Relaxed structures from a DFT study of interstitial Ni at the P core of the 30° Shockley partial in InP (F-43m)

They can include metastable forms and reference structures, such as a clean host or a free molecule. Learned potentials proposed many of the starting structures, and made any amorphous part.

The defect in the perfect supercell (In288NiP288, charge +2, net moment 2 μB), relaxed in r2SCAN:
577
Lattice="21.7031 -20.4618 0 21.7031 20.4618 0 0 0 16.707" pbc="T T T"
P 21.693 -17.911 0.001
In 24.11 -17.057 0
P 16.88 -14.487 0
P 24.108 -14.499 0
In 19.293 -13.634 0
In 26.52 -13.648 0
P 12.058 -11.08 0
P 19.29 -11.079 0
P 26.519 -11.088 0
In 14.469 -10.225 0
In 21.701 -10.228 0
In 28.926 -10.24 0
P 14.468 -7.669 0
P 21.7 -7.671 0
P 28.924 -7.679 -0.001
In 9.649 -6.819 0
In 16.879 -6.816 0
In 24.108 -6.82 0
In 31.325 -6.829 0.001
P 9.644 -4.261 0
P 16.879 -4.259 0
P 24.111 -4.263 -0.001
P 38.477 -4.304 0.012
In 4.824 -3.41 0.001
In 12.056 -3.408 0
In 19.29 -3.408 0
In 33.668 -3.351 0.019
P 4.82 -0.853 0.001
P 40.97 -0.86 0
P 12.056 -0.85 0
P 19.29 -0.85 0
In 7.235 0.001 0
In 14.467 0 0
In 21.702 -0.001 -0.001
In 36.171 0.023 0
P 7.234 2.56 0
P 14.467 2.562 0
P 21.704 2.557 -0.001
P 36.172 2.569 -0.001
In 9.646 3.412 0
In 16.878 3.409 0
In 24.115 3.408 -0.001
In 38.586 3.423 0
P 9.648 5.977 0
P 16.881 5.975 0
P 24.118 5.966 0
P 31.351 5.97 -0.001
In 12.06 6.821 0
In 19.3 6.809 0.001
In 26.53 6.819 -0.001
In 33.76 6.828 -0.001
P 12.053 9.404 0
P 19.301 9.372 0.001
P 26.53 9.376 0
In 14.469 10.203 0.007
In 21.718 10.22 0.001
In 28.943 10.23 0
P 21.714 12.781 0.002
P 28.941 12.787 0.001
P 14.478 12.901 0.01
In 16.988 13.566 0.007
In 24.13 13.637 0.001
P 24.109 16.195 0.001
In 19.319 17.057 0.007
In 21.702 20.457 0.001
P 35.026 -4.31 2.007
In 20.503 -17.041 2.091
P 20.497 -14.488 2.089
P 27.726 -14.498 2.088
In 15.675 -13.633 2.089
In 22.909 -13.638 2.089
P 15.674 -11.079 2.088
P 22.906 -11.082 2.088
P 30.13 -11.092 2.089
In 10.853 -10.228 2.088
In 18.085 -10.226 2.088
In 25.315 -10.232 2.088
P 10.852 -7.671 2.089
P 18.084 -7.669 2.088
P 25.314 -7.674 2.088
P 32.517 -7.692 2.094
In 13.263 -6.817 2.088
In 20.494 -6.817 2.088
In 27.72 -6.822 2.09
P 6.026 -4.264 2.088
P 13.262 -4.26 2.088
P 20.496 -4.26 2.088
P 27.724 -4.265 2.087
In 8.44 -3.41 2.088
In 15.673 -3.408 2.088
In 22.905 -3.409 2.088
In 30.121 -3.4 2.093
P 1.198 -0.855 2.09
P 8.438 -0.852 2.088
P 22.907 -0.852 2.088
P 15.673 -0.849 2.088
P 30.138 -0.849 2.085
P 37.381 -0.81 2.095
In 3.617 -0.001 2.088
In 10.85 0 2.088
In 18.084 0.001 2.088
In 25.316 0.002 2.087
In 32.538 0.016 2.09
In 39.807 0.025 2.102
P 3.612 2.555 2.089
P 10.849 2.561 2.088
P 18.085 2.561 2.087
P 25.32 2.557 2.088
P 32.555 2.564 2.087
P 39.791 2.571 2.089
In 6.025 3.406 2.089
In 13.26 3.409 2.088
In 20.499 3.405 2.088
In 27.729 3.413 2.088
In 34.964 3.423 2.09
P 13.261 5.974 2.089
P 20.501 5.965 2.09
P 27.734 5.968 2.088
P 34.967 5.974 2.088
In 8.433 6.809 2.091
In 15.672 6.817 2.086
In 22.915 6.814 2.089
In 30.144 6.822 2.088
P 15.678 9.397 2.096
P 22.915 9.374 2.09
P 30.146 9.378 2.089
In 10.833 10.205 2.103
In 18.107 10.204 2.096
In 25.329 10.227 2.09
P 18.113 12.769 2.122
P 25.326 12.785 2.09
In 20.53 13.628 2.097
In 27.739 13.64 2.089
P 20.48 16.186 2.096
In 22.91 17.053 2.087
In 34.915 -6.905 2.175
In 37.435 -3.333 2.177
P 21.703 -17.9 4.178
In 24.117 -17.049 4.179
P 16.881 -14.487 4.177
P 24.112 -14.493 4.177
In 19.293 -13.634 4.178
In 26.523 -13.643 4.178
P 12.058 -11.08 4.177
P 19.29 -11.079 4.177
P 26.521 -11.085 4.177
In 14.469 -10.226 4.177
In 21.701 -10.227 4.177
In 28.928 -10.237 4.181
P 14.468 -7.67 4.177
P 21.7 -7.671 4.177
P 28.926 -7.678 4.178
In 9.648 -6.819 4.177
In 16.878 -6.816 4.177
In 24.108 -6.82 4.178
In 31.327 -6.83 4.195
P 9.644 -4.262 4.176
P 16.879 -4.259 4.177
P 24.113 -4.263 4.177
P 31.364 -4.272 4.157
P 38.604 -4.272 4.212
In 4.823 -3.411 4.175
In 12.056 -3.409 4.176
In 19.29 -3.408 4.177
In 26.519 -3.408 4.178
In 33.765 -3.412 4.197
P 4.819 -0.854 4.176
P 12.055 -0.851 4.176
P 26.524 -0.853 4.175
P 33.775 -0.863 4.155
P 19.29 -0.85 4.176
P 41 -0.847 4.183
In 0.01 0.009 4.183
In 7.233 -0.002 4.177
In 14.466 0 4.176
In 21.701 -0.001 4.177
In 28.929 0.006 4.176
In 36.174 0.026 4.196
P 7.23 2.556 4.177
P 14.466 2.561 4.176
P 21.703 2.557 4.177
P 28.937 2.559 4.176
P 36.172 2.572 4.178
In 9.642 3.404 4.178
In 16.877 3.41 4.174
In 24.114 3.408 4.177
In 31.345 3.415 4.178
In 38.587 3.423 4.181
P 9.641 5.964 4.178
P 16.879 5.975 4.174
P 24.117 5.966 4.178
P 31.351 5.968 4.177
In 12.051 6.807 4.182
In 19.297 6.808 4.179
In 26.529 6.819 4.178
In 33.76 6.827 4.177
P 12.052 9.371 4.183
P 19.3 9.369 4.186
P 26.53 9.376 4.178
In 14.463 10.204 4.197
In 21.715 10.222 4.179
In 28.942 10.229 4.178
P 14.485 12.77 4.212
P 21.715 12.782 4.186
P 28.94 12.787 4.178
In 16.891 13.634 4.193
In 24.129 13.639 4.18
P 24.108 16.197 4.175
In 19.313 17.065 4.197
In 20.502 -17.043 6.267
P 20.497 -14.489 6.266
P 27.728 -14.496 6.266
In 15.675 -13.633 6.266
In 22.909 -13.637 6.266
P 15.674 -11.078 6.265
P 22.906 -11.081 6.265
P 30.137 -11.088 6.266
In 10.853 -10.228 6.265
In 18.085 -10.225 6.265
In 25.315 -10.231 6.265
P 10.851 -7.672 6.266
P 18.084 -7.669 6.265
P 25.315 -7.673 6.265
P 32.551 -7.681 6.269
In 13.262 -6.818 6.265
In 20.494 -6.817 6.266
In 27.721 -6.822 6.268
In 34.956 -6.832 6.287
P 6.025 -4.264 6.264
P 13.26 -4.26 6.265
P 20.497 -4.259 6.266
P 27.742 -4.265 6.258
P 34.983 -4.274 6.263
In 8.439 -3.411 6.264
In 15.671 -3.409 6.265
In 22.907 -3.409 6.267
In 30.15 -3.409 6.26
In 37.385 -3.395 6.287
P 1.209 -0.851 6.268
P 8.437 -0.854 6.265
P 22.909 -0.852 6.265
P 30.148 -0.856 6.257
P 15.671 -0.85 6.264
P 37.384 -0.845 6.269
In 3.623 0.002 6.267
In 10.849 -0.004 6.265
In 18.082 0 6.264
In 25.317 0.001 6.265
In 32.555 -0.007 6.259
In 39.797 0.014 6.272
P 32.561 2.549 6.258
P 3.616 2.558 6.266
P 10.848 2.555 6.266
P 18.083 2.561 6.263
P 25.321 2.557 6.265
P 39.792 2.565 6.266
In 6.028 3.408 6.266
In 13.259 3.402 6.266
In 20.496 3.404 6.265
In 27.73 3.41 6.265
In 34.965 3.422 6.269
P 13.261 5.963 6.267
P 20.5 5.964 6.267
P 27.734 5.966 6.266
P 34.967 5.974 6.265
In 8.435 6.813 6.267
In 15.673 6.806 6.269
In 22.912 6.815 6.266
In 30.145 6.819 6.267
P 15.68 9.368 6.274
P 22.913 9.374 6.268
P 30.146 9.376 6.266
In 10.841 10.22 6.272
In 18.091 10.221 6.27
In 25.326 10.228 6.266
P 18.095 12.782 6.273
P 25.325 12.786 6.268
In 20.509 13.639 6.27
In 27.738 13.64 6.266
P 20.508 16.196 6.274
In 22.921 17.056 6.27
P 31.353 -4.268 8.349
P 33.767 -0.854 8.349
In 28.938 -0.001 8.35
P 21.704 -17.9 8.354
In 24.117 -17.048 8.354
P 16.881 -14.487 8.354
P 24.112 -14.492 8.354
In 19.293 -13.634 8.354
In 26.523 -13.643 8.353
P 12.058 -11.08 8.354
P 19.291 -11.079 8.354
P 26.521 -11.085 8.353
In 14.468 -10.226 8.354
In 21.701 -10.227 8.353
In 28.929 -10.236 8.353
P 14.467 -7.669 8.354
P 21.7 -7.67 8.353
P 28.932 -7.677 8.353
In 9.648 -6.819 8.354
In 16.878 -6.816 8.354
In 24.109 -6.819 8.353
In 31.336 -6.826 8.353
P 9.641 -4.262 8.354
P 16.878 -4.259 8.354
P 24.122 -4.262 8.351
P 38.594 -4.266 8.357
In 4.829 -3.41 8.355
In 12.054 -3.411 8.354
In 19.288 -3.407 8.354
In 26.533 -3.41 8.35
In 33.754 -3.405 8.351
P 4.823 -0.853 8.354
P 12.054 -0.853 8.354
P 26.53 -0.854 8.35
P 19.288 -0.848 8.354
P 41.001 -0.848 8.354
In 0.009 0.008 8.354
In 7.236 -0.001 8.354
In 14.465 -0.003 8.354
In 21.7 -0.002 8.353
In 36.172 0.014 8.354
P 7.232 2.556 8.354
P 14.466 2.556 8.354
P 21.702 2.556 8.353
P 28.941 2.554 8.351
P 36.174 2.565 8.353
In 9.643 3.405 8.354
In 16.878 3.403 8.354
In 24.113 3.408 8.353
In 31.352 3.403 8.35
In 38.586 3.422 8.354
P 9.642 5.964 8.354
P 16.882 5.963 8.355
P 24.116 5.966 8.354
P 31.353 5.96 8.352
In 12.052 6.81 8.354
In 19.294 6.812 8.354
In 26.528 6.819 8.353
In 33.759 6.827 8.354
P 12.055 9.371 8.354
P 19.296 9.373 8.355
P 26.529 9.376 8.354
In 14.463 10.218 8.355
In 21.71 10.226 8.355
In 28.941 10.23 8.354
P 14.476 12.779 8.356
P 21.709 12.785 8.355
P 28.939 12.787 8.354
In 16.885 13.639 8.355
In 24.123 13.64 8.355
P 24.119 16.197 8.356
In 19.302 17.061 8.355
In 20.501 -17.043 10.441
P 20.497 -14.489 10.442
P 27.728 -14.496 10.442
In 15.675 -13.633 10.441
In 22.909 -13.638 10.442
P 15.674 -11.079 10.442
P 22.906 -11.081 10.442
P 30.137 -11.088 10.441
In 10.852 -10.228 10.442
In 18.085 -10.225 10.442
In 25.315 -10.231 10.441
P 10.852 -7.672 10.442
P 18.084 -7.669 10.442
P 25.315 -7.673 10.441
P 32.55 -7.681 10.438
In 13.262 -6.817 10.442
In 20.494 -6.817 10.441
In 27.721 -6.821 10.438
In 34.953 -6.828 10.422
P 6.024 -4.264 10.446
P 13.26 -4.26 10.442
P 20.497 -4.259 10.44
P 27.739 -4.264 10.442
P 34.976 -4.27 10.438
In 8.438 -3.411 10.444
In 15.672 -3.408 10.442
In 22.908 -3.41 10.438
In 30.146 -3.408 10.438
In 37.379 -3.395 10.424
P 1.208 -0.851 10.442
P 8.437 -0.854 10.443
P 22.909 -0.853 10.44
P 30.146 -0.855 10.44
P 15.672 -0.85 10.443
P 37.383 -0.845 10.438
In 3.622 0.002 10.442
In 10.849 -0.003 10.443
In 18.082 0.001 10.444
In 25.318 0 10.438
In 32.554 -0.004 10.439
In 39.796 0.014 10.436
P 3.616 2.558 10.442
P 10.848 2.556 10.442
P 18.083 2.561 10.446
P 25.321 2.556 10.439
P 32.559 2.551 10.442
P 39.791 2.565 10.441
In 6.028 3.408 10.442
In 13.259 3.403 10.442
In 20.497 3.405 10.442
In 27.731 3.41 10.438
In 34.964 3.422 10.438
P 13.261 5.964 10.441
P 20.5 5.964 10.441
P 27.734 5.966 10.44
P 34.967 5.974 10.441
In 8.434 6.813 10.44
In 15.672 6.808 10.441
In 22.912 6.816 10.442
In 30.145 6.819 10.438
P 15.679 9.37 10.438
P 22.913 9.375 10.442
P 30.146 9.376 10.441
In 10.84 10.22 10.436
In 18.091 10.221 10.441
In 25.326 10.228 10.442
P 18.094 12.783 10.439
P 25.324 12.786 10.442
In 20.509 13.639 10.441
In 27.737 13.64 10.443
P 20.506 16.196 10.438
In 22.919 17.056 10.442
P 21.703 -17.9 12.53
In 24.117 -17.049 12.53
P 16.881 -14.487 12.53
P 24.112 -14.493 12.53
In 19.292 -13.635 12.53
In 26.523 -13.643 12.529
P 12.058 -11.08 12.53
P 19.29 -11.079 12.53
P 26.52 -11.085 12.53
In 14.469 -10.225 12.53
In 21.701 -10.228 12.53
In 28.928 -10.236 12.525
P 14.468 -7.669 12.53
P 21.7 -7.671 12.53
P 28.926 -7.677 12.528
In 9.648 -6.819 12.531
In 16.879 -6.816 12.53
In 24.108 -6.82 12.529
In 31.327 -6.825 12.51
P 9.644 -4.262 12.532
P 16.879 -4.259 12.53
P 24.113 -4.263 12.528
P 31.357 -4.268 12.537
P 38.597 -4.271 12.501
In 4.82 -3.411 12.535
In 12.056 -3.409 12.531
In 19.29 -3.408 12.529
In 26.519 -3.409 12.524
In 33.761 -3.411 12.514
P 4.819 -0.854 12.532
P 12.055 -0.85 12.531
P 26.525 -0.853 12.527
P 33.769 -0.859 12.538
P 19.291 -0.85 12.53
P 40.998 -0.847 12.526
In 0.008 0.008 12.526
In 7.233 -0.002 12.531
In 14.466 0.001 12.532
In 21.702 -0.002 12.528
In 28.93 0.005 12.523
In 36.169 0.023 12.51
P 7.23 2.556 12.531
P 14.466 2.561 12.532
P 21.704 2.556 12.529
P 28.938 2.558 12.527
P 36.172 2.571 12.528
In 9.642 3.404 12.53
In 16.876 3.412 12.534
In 24.115 3.408 12.528
In 31.346 3.415 12.524
In 38.585 3.422 12.526
P 9.641 5.964 12.529
P 16.878 5.977 12.536
P 24.118 5.965 12.529
P 31.351 5.969 12.528
In 12.05 6.809 12.526
In 19.297 6.809 12.529
In 26.529 6.818 12.528
In 33.76 6.827 12.529
P 12.052 9.373 12.526
P 19.299 9.37 12.525
P 26.53 9.376 12.53
In 14.462 10.209 12.515
In 21.714 10.223 12.531
In 28.942 10.229 12.529
P 14.483 12.776 12.499
P 21.714 12.783 12.525
P 28.94 12.787 12.53
In 16.892 13.634 12.519
In 24.127 13.639 12.531
P 24.105 16.197 12.537
In 19.308 17.064 12.515
In 20.502 -17.043 14.617
P 20.496 -14.49 14.619
P 27.727 -14.497 14.619
In 15.675 -13.633 14.618
In 22.909 -13.639 14.619
P 15.674 -11.079 14.619
P 22.905 -11.083 14.619
P 30.131 -11.09 14.617
In 10.853 -10.227 14.618
In 18.085 -10.226 14.618
In 25.315 -10.232 14.618
P 10.852 -7.671 14.619
P 18.084 -7.67 14.619
P 25.314 -7.675 14.618
P 32.518 -7.686 14.613
In 34.925 -6.921 14.55
In 13.263 -6.817 14.619
In 20.494 -6.818 14.618
In 27.719 -6.822 14.615
P 6.026 -4.265 14.62
P 13.262 -4.26 14.619
P 20.496 -4.26 14.618
P 27.723 -4.265 14.615
In 8.439 -3.41 14.62
In 15.673 -3.408 14.619
In 22.905 -3.41 14.616
In 30.12 -3.4 14.604
In 37.451 -3.338 14.552
P 1.198 -0.855 14.619
P 8.438 -0.852 14.62
P 22.908 -0.853 14.617
P 15.673 -0.849 14.619
P 30.137 -0.849 14.615
P 37.376 -0.814 14.612
In 3.617 -0.002 14.62
In 10.85 0 14.62
In 18.084 0.001 14.619
In 25.316 0.001 14.615
In 32.538 0.016 14.605
In 39.803 0.022 14.606
P 3.612 2.555 14.619
P 10.849 2.561 14.619
P 18.085 2.562 14.62
P 25.321 2.557 14.617
P 32.554 2.565 14.615
P 39.79 2.569 14.618
In 6.025 3.406 14.619
In 13.26 3.409 14.62
In 20.499 3.405 14.618
In 27.73 3.412 14.615
In 34.964 3.423 14.616
P 13.261 5.975 14.618
P 20.501 5.965 14.618
P 27.734 5.968 14.617
P 34.967 5.974 14.618
In 8.433 6.811 14.617
In 15.67 6.821 14.625
In 22.915 6.814 14.618
In 30.145 6.822 14.617
P 15.675 9.402 14.619
P 22.915 9.374 14.618
P 30.146 9.378 14.618
In 10.833 10.211 14.606
In 18.105 10.205 14.616
In 25.329 10.227 14.619
P 18.11 12.772 14.594
P 25.326 12.785 14.619
In 20.528 13.628 14.616
In 27.739 13.64 14.619
P 20.473 16.188 14.618
In 22.906 17.053 14.626
P 35.005 -4.298 14.672
Ni 36.122 -5.079 16.636
P 31.314 -4.272 16.701
In 26.517 -3.407 16.704
P 26.522 -0.852 16.705
P 33.758 -0.823 16.7
In 28.926 0.008 16.703
P 28.936 2.561 16.705
In 31.344 3.416 16.704
